Calculated properties

r²SCAN+D3(BJ) gives ordered Si0.5Ge0.5C (space group No. 31) a theoretical bandgap energy of 2.32 eV.